formula; space group; system; method; volume [Å³/atom]
Pt1 Sb1 Sr1; No. 194; -; OFR2; 26
Ni2 Pt1 Si4 Ti1; No. 6; -3% uniaxial strain along [001]; PBEsol; 13